[r2SCAN molecular dynamics] bare Si(100), with buckled dimers (p(2×2)), one impact of a neutral 5 eV F atom, incident along the normal, aimed at a point 0.1 Å from the highest Si atom, on a line that passes 0.10 Å from Si at the top and 1.82 Å from Si 1.4 Å below the top, slab at 0 K, depths below the host's highest atom, negative above it (remark: the total energy wasn't well conserved; one trajectory, not a mean): projectile KE after 94.4 fs = 0.15 eV, projectile KE after 127.4 fs = 0.83 eV, projectile KE after 169.5 fs = 0.61 eV, projectile KE after 217.5 fs = 0.93 eV, projectile KE after 237.3 fs = 0.67 eV, projectile KE after 297.3 fs = 0.23 eV
[r2SCAN molecular dynamics] amorphous SiO2 with 2.1 OSiMe3 and 2.1 OH per nm², one impact of a neutral 25 eV Ar atom, incident along the normal, aimed at a point 0.1 Å from the highest Si atom, on a line that passes 1.55 Å from H 1.8 Å above the top and 1.67 Å from H 1.9 Å above the top, slab at 0 K, depths below the host's highest atom, negative above it (remark: the total energy wasn't well conserved; one trajectory, not a mean; a learned potential made the glass): projectile KE after 49.1 fs = 1.04 eV, projectile KE after 72.6 fs = 1.55 eV, projectile KE after 94.1 fs = 1.66 eV, projectile KE after 115.6 fs = 1.67 eV
[r2SCAN molecular dynamics] fluorinated monoclinic HfO2(-111), with 18.3 F per nm², after adding 6.1 HF per nm², one impact of a neutral 25 eV Ar atom, θ = 0° from the surface normal, impact parameter b = 1.12 Å (H, depth 2.2 Å) and 0.58 Å (O, depth 2.9 Å), T_slab = 0 K, depth = 0 at the topmost host atom, negative above (remark: the total energy wasn't well conserved; one trajectory, not a mean): projectile KE after 307.7 fs = 1.81 eV
[r2SCAN molecular dynamics] bare Cu(111), one impact of a neutral 25 eV F atom, incident along the normal, on a line that passes 0.71 Å from Cu at the top and 1.90 Å from Cu at the top, slab at 0 K, depths below the host's highest atom, negative above it (remark: one trajectory, not a mean): projectile KE after 0.5 fs = 26.96 eV, projectile KE after 4.3 fs = 28.15 eV, projectile KE after 8 fs = 28.13 eV, projectile KE after 12.1 fs = 14.13 eV, projectile KE after 12.8 fs = 11.50 eV, projectile KE after 17.7 fs = 14.90 eV
[r2SCAN molecular dynamics] p(2×1)-O/Mo(110) with O at 0.5 ML in 3-fold hollow sites, one impact of a neutral 50 eV Ar atom, incidence angle 75° to the normal, impact parameters 1.74 Å (O, 1.1 Å above the top) and 1.92 Å (O, 1.1 Å above the top), 0 K, depth zero at the highest host atom, positive inward, negative outward (remark: one trajectory, not a mean): projectile KE after 0.8 fs = 50.03 eV, projectile KE after 5 fs = 49.95 eV, projectile KE after 9.2 fs = 49.84 eV, projectile KE after 13.4 fs = 49.73 eV, projectile KE after 17.6 fs = 49.75 eV, projectile KE after 21.8 fs = 49.82 eV
[r2SCAN molecular dynamics] monolayer of WSe2, one impact of a neutral 25 eV Ar atom, incident along the normal, aimed at a point 0.1 Å from the highest W atom, on a line that passes 1.84 Å from Se at the top and 1.87 Å from Se at the top, slab at 0 K, depths below the host's highest atom, negative above it (remark: one trajectory, not a mean): projectile KE after 45.4 fs = 0.14 eV, projectile KE after 63.8 fs = 4.52 eV, projectile KE after 77 fs = 5.60 eV, projectile KE after 89.3 fs = 5.93 eV, projectile KE after 101.4 fs = 6.02 eV, projectile KE after 113.5 fs = 6.03 eV
[r2SCAN molecular dynamics] free monolayer of h-BN, one impact of a neutral 35 eV Ar atom, incident along the normal, aimed at a point 0.1 Å from the highest B atom, on a line that passes 0.10 Å from B at the top and 1.38 Å from N at the top, slab at 0 K, depths below the host's highest atom, negative above it (remark: one trajectory, not a mean): projectile KE after 1 fs = 35.03 eV, projectile KE after 6 fs = 34.89 eV, projectile KE after 11 fs = 33.53 eV, projectile KE after 16.3 fs = 26.80 eV, projectile KE after 21.1 fs = 10.71 eV, projectile KE after 24.5 fs = 3.60 eV
[r2SCAN molecular dynamics] initially bare W(110), after adding 14.2 O per nm², one impact of a neutral 25 eV Ar atom, incident along the normal, aimed at a point 0.1 Å from the highest W atom, on a line that passes 1.59 Å from O 1.2 Å above the top and 1.61 Å from O 1.2 Å above the top, slab at 0 K, depths below the host's highest atom, negative above it (remark: one trajectory, not a mean): projectile KE after 44.3 fs = 7.50 eV, projectile KE after 54.9 fs = 8.13 eV, projectile KE after 65.2 fs = 8.36 eV, projectile KE after 75.4 fs = 8.40 eV